Compound & Case & Functional & Remark & Result \\
\hline
amorphous indium gallium zinc oxide with an atomic ratio of In:Ga:Zn = 3:2:1 & Ga atom (neighbours O at 1.87, 1.90, 1.93, 1.97 and 1.98 Å; nearest metal In at 2.98 Å; 2.38 Å from the defect) at interstitial H (charge +1; as a hydroxyl; nearest metals Ga at 2.4 Å, In at 2.6 Å, Ga at 2.7 Å, Ga at 3.1 Å and Ga at 3.2 Å) & LAK on r2SCAN geometries & such values missed their lab check; a learned potential made the glass; includes a lasting rearrangement of the glass; the sign means little, as η is near 1 & quadrupole coupling C_Q of ⁷¹Ga 13.8 MHz; field-gradient asymmetry η 0.94 \\
amorphous Ga-Zn mixed oxide with a molar Ga-to-Zn ratio of 5:1 & Ga atom (bonded to 4 O at 1.79 to 1.87 Å), defect-free, quenched sample 8 & r²SCAN & such values missed their lab check; a learned potential made the glass; the sign means little, as η is near 1 & quadrupole coupling C_Q of ⁷¹Ga -15.1 MHz; field-gradient asymmetry η 0.93 \\
amorphous indium gallium zinc oxide with an atomic ratio of In:Ga:Zn = 1:1:2 & Ga atom (bonded to 4 O; 3.92 Å from the defect) at an O vacancy with one H 3.7 Å away (charge -1; as H on metal; the missing O was bonded to 2 Ga and 1 Zn; the metals nearest to the vacant site are Zn at 1.4 Å, In at 1.9 Å, Zn at 2.3 Å, Ga at 3.0 Å and Zn at 3.3 Å) & r²SCAN & such values missed their lab check; a learned potential made the glass; metals trap two of the electrons, and in HSE06 such forms are almost never as stable as charge +1 & quadrupole coupling C_Q of ⁷¹Ga 16.0 MHz; field-gradient asymmetry η 0.46 \\
amorphous Ga-Zn mixed oxide with a molar Ga-to-Zn ratio of 2:1 & Ga atom (neighbours O at 1.84, 1.86 and 1.86 Å; H at 1.66 Å; nearest metal Zn at 2.73 Å; 1.66 Å from the defect) at an O vacancy holding one H (charge +1; as H on metal; the missing O was bonded to 3 Ga; nearest metals Ga at 1.8 Å, Ga at 1.9 Å, Ga at 2.9 Å, Ga at 3.5 Å and Zn at 3.5 Å) & HSE06 on r2SCAN geometries & such values missed their lab check; a learned potential made the glass & quadrupole coupling C_Q of ⁷¹Ga -10.2 MHz; field-gradient asymmetry η 0.58 \\
amorphous In-Ga mixed oxide with a molar In-to-Ga ratio of 1:2 & Ga atom (bonded to 5 O at 1.88 to 2.02 Å) (the higher in coupling of 2 such), defect-free, quenched sample 5 & r²SCAN & such values missed their lab check; a learned potential made the glass & quadrupole coupling C_Q of ⁷¹Ga 15.7 MHz; field-gradient asymmetry η 0.45 \\
amorphous Ga-Zn mixed oxide with a molar Ga-to-Zn ratio of 1:1 & Ga atom (bonded to 4 O; 3.97 Å from the defect) at interstitial H (charge -1; as H on metal; nearest metals Zn at 1.6 Å, Zn at 1.8 Å, Ga at 2.8 Å, Zn at 2.9 Å and Zn at 2.9 Å) & HSE06 on r2SCAN geometries & such values missed their lab check; a learned potential made the glass; usually not the lowest form at this charge; the sign means little, as η is near 1 & quadrupole coupling C_Q of ⁷¹Ga -22.3 MHz \\
amorphous Ga-Zn oxide (Ga:Zn = 1:2) & Ga atom (bonded to 4 O; 3.92 Å from the defect) at an O vacancy holding one H (charge +1; as H on metal; the missing O was bonded to 1 Ga and 2 Zn; nearest metals Ga at 1.7 Å, Zn at 1.9 Å, Zn at 3.3 Å, Zn at 3.3 Å and Ga at 3.3 Å) & LAK on r2SCAN geometries & such values missed their lab check; a learned potential made the glass & quadrupole coupling C_Q of ⁷¹Ga -10.8 MHz \\
amorphous In-Ga mixed oxide with a molar In-to-Ga ratio of 1:1 & Ga atom (bonded to 4 O at 1.82 to 1.94 Å), defect-free, quenched sample 8 & r²SCAN & such values missed their lab check; a learned potential made the glass & quadrupole coupling C_Q of ⁷¹Ga -15.0 MHz; field-gradient asymmetry η 0.76 \\
amorphous indium gallium zinc oxide with an atomic ratio of In:Ga:Zn = 1:2:1 & Ga atom (bonded to 4 O at 1.80 to 1.92 Å) (the lower in coupling of 2 such), defect-free, quenched sample 5 & HSE06 on r2SCAN geometries & such values missed their lab check; a learned potential made the glass & quadrupole coupling C_Q of ⁷¹Ga -13.4 MHz \\
amorphous In-Ga-Zn oxide (In:Ga:Zn = 2:3:1) & Ga atom (with a share of the trapped electrons; neighbours O at 1.86, 1.87 and 1.97 Å; nearest metal Ga at 2.39 Å; 2.34 Å from the defect) at interstitial H (charge -1; as a hydroxyl; nearest metals Ga at 2.3 Å, Zn at 2.5 Å, In at 2.6 Å, Ga at 3.1 Å and In at 3.1 Å) & HSE06 on r2SCAN geometries & such values missed their lab check; a learned potential made the glass; metals trap two of the electrons, and in HSE06 such forms are almost never as stable as charge +1; includes a lasting rearrangement of the glass & quadrupole coupling C_Q of ⁷¹Ga -27.5 MHz; field-gradient asymmetry η 0.83 \\
amorphous In-Ga oxide (In:Ga = 1:5) & Ga atom (bonded to 5 O; 2.44 Å from the defect) at interstitial H (charge -1; as a hydroxyl; nearest metals Ga at 2.4 Å, Ga at 2.5 Å, Ga at 2.5 Å, Ga at 2.7 Å and Ga at 2.8 Å) & r²SCAN & such values missed their lab check; a learned potential made the glass; metals trap two of the electrons, and in HSE06 such forms are almost never as stable as charge +1 & quadrupole coupling C_Q of ⁷¹Ga -25.5 MHz; field-gradient asymmetry η 0.47 \\
amorphous In-Ga mixed oxide with a molar In-to-Ga ratio of 2:1 & Ga atom (bonded to 6 O; to 5 O without the defect; 2.41 Å from the defect) at interstitial H (charge +1; as a hydroxyl; nearest metals Ga at 2.4 Å, In at 2.6 Å, Ga at 2.9 Å, In at 2.9 Å and In at 3.1 Å) & HSE06 on r2SCAN geometries & such values missed their lab check; a learned potential made the glass & quadrupole coupling C_Q of ⁷¹Ga 17.7 MHz \\
amorphous form of Ga$_2$O$_3$ & Ga atom (bonded to 4 O; to 5 O without the defect; 2.55 Å from the defect) at an O vacancy holding one H (charge -1; as H on metal; the missing O was bonded to 3 Ga; nearest metals Ga at 1.9 Å, Ga at 1.9 Å, Ga at 2.0 Å, Ga at 2.6 Å and Ga at 3.2 Å) & r²SCAN & such values missed their lab check; a learned potential made the glass; metals trap two of the electrons & quadrupole coupling C_Q of ⁷¹Ga 14.2 MHz; field-gradient asymmetry η 0.75 \\
amorphous In-Ga mixed oxide with a molar In-to-Ga ratio of 3:1 & Ga atom (bonded to 4 O; 2.38 Å from the defect) at interstitial H (charge -1; as H on metal; nearest metals In at 1.8 Å, In at 2.3 Å, Ga at 2.4 Å, Ga at 2.6 Å and Ga at 2.9 Å) & LAK on r2SCAN geometries & such values missed their lab check; a learned potential made the glass; it may ionize in a larger cell; usually not the lowest form at this charge; the sign means little, as η is near 1 & quadrupole coupling C_Q of ⁷¹Ga -12.0 MHz \\
amorphous indium gallium zinc oxide with an atomic ratio of In:Ga:Zn = 1:3:2 & Ga atom (bonded to 4 O; 3.80 Å from the defect) at an O vacancy with one H 3.9 Å away (charge -1; as H on metal; the missing O was bonded to 1 Ga and 3 Zn; the metals nearest to the vacant site are Ga at 1.6 Å, Zn at 1.6 Å, Ga at 2.0 Å, Ga at 3.2 Å and Ga at 3.3 Å) & LAK on r2SCAN geometries & such values missed their lab check; a learned potential made the glass; it may ionize in a larger cell; metals trap two of the electrons, and in HSE06 such forms are almost never as stable as charge +1; the sign means little, as η is near 1 & quadrupole coupling C_Q of ⁷¹Ga -17.4 MHz \\
amorphous In-Ga-Zn oxide (In:Ga:Zn = 1:4:1) & Ga atom (bonded to 4 O at 1.81 to 1.88 Å) (the higher in coupling of 2 such), defect-free, quenched sample 4 & r²SCAN & such values missed their lab check; a learned potential made the glass & quadrupole coupling C_Q of ⁷¹Ga 23.3 MHz; field-gradient asymmetry η 0.29 \\
amorphous indium gallium zinc oxide with an atomic ratio of In:Ga:Zn = 4:1:1 & Ga atom (bonded to 5 O; 3.94 Å from the defect) at an O vacancy holding one H (charge +1; as H on metal; the missing O was bonded to 2 In and 1 Ga; nearest metals Ga at 1.7 Å, In at 2.4 Å, In at 2.6 Å, In at 3.3 Å and In at 3.6 Å) & HSE06 on r2SCAN geometries & such values missed their lab check; a learned potential made the glass & quadrupole coupling C_Q of ⁷¹Ga -11.4 MHz \\
amorphous indium gallium zinc oxide with an atomic ratio of In:Ga:Zn = 3:1:1 & Ga atom (bonded to 4 O; 3.88 Å from the defect) at interstitial H (charge -1; as a hydroxyl; nearest metals Zn at 2.5 Å, Ga at 2.7 Å, In at 2.7 Å, Zn at 2.7 Å and In at 2.9 Å) & HSE06 on r2SCAN geometries & such values missed their lab check; a learned potential made the glass; it may ionize in a larger cell; metals trap two of the electrons, and in HSE06 such forms are almost never as stable as charge +1 & quadrupole coupling C_Q of ⁷¹Ga -13.2 MHz \\